First-principles data

MgP2 (Pna21, no. 33) by r2SCAN+rVV10 → K0 60 GPa
RbTeO3 (I4mm) by DFT-r2SCAN → K0 57 GPa
LaBiS (P4/nmm) by DFT-r2SCAN → K0 65 GPa
LiNbIr8 (Cm) by DFT-r2SCAN → K0 306 GPa
HfCu3 (Fm-3m, no. 225) by DFT-r2SCAN → K0 154 GPa
YBe3O3F3 (R3, no. 146) by DFT-r2SCAN → K0 125 GPa
Co7Pt (Fm-3m) by DFT-r2SCAN → K0 209 GPa
Hf3V4O16 (P-4m2), no spin by r2SCAN+U → K0 167 GPa